DFT results

α-cristobalite SiO2(101) slab bearing 4.9 single silanols (≡Si-OH) per square nanometer of surface, band of the O-H stretch of weakly hydrogen-bonded OH bonded to Si (one mode per cell) at the reacting site after the step O-H* + SiH3(NiPr2) → O-SiH3* + HNiPr2, cell area 1.6 nm² by GGA-PBEsol (remark: such values missed their lab check in r2SCAN+rVV10; the product may have lower forms) → ω_harm 3588 cm⁻¹
MoN(CO)2 adsorbate on Mo(110) by rev-vdW-DF2 → largest C-O bond length inside the adsorbate 1.31 Å, adsorbate Mo–N bond length 2.11 Å